WTaS2Se2 (P3m1), neutral Ta vacancy defect, 24-atom cell, from the pure elements by optB88-vdW (remark: doubtful: it includes the strain energy of another functional's geometry) -> formation energy E_f 3.99 eV
NaPSe2 (C2/m), neutral P on the Se site (4-fold site), 32-atom cell, from the pure elements by DFT (PBE) -> formation energy E_f 0.99 eV
PtRu5 (P-6m2), neutral Ru vacancy defect (site 1 of 3), under +1.5% of biaxial strain in the (0001) plane, 24-atom cell, Ru-rich by PET-OMat-S (machine-learned potential) -> formation energy E_f 2.23 eV
ilmenite (FeTiO3), neutral Fe self-interstitial, 40-atom cell, from the pure elements by DFT (PBEsol) -> formation energy E_f 2.51 eV